Simulation summary

## PbSi2 (lead silicide) (space group C2/m, no. 12), biaxially strained by -1.6% in the (001) plane
PBE results
computed band gap E_g: 0.00 eV

## MoSSe, nanosheet, +1.2% equibiaxial in-plane strain
HSE06@PBE results
computed band gap E_g: 2.11 eV

## MgBi intermetallic (space group P-6m2, no. 187), biaxially strained by +1% in the (0001) plane
PBEsol results
computed band gap E_g: 0.00 eV

## TiSSe, sheet, on the lattice of SnSSe
PBEsol results
computed band gap E_g: 0.62 eV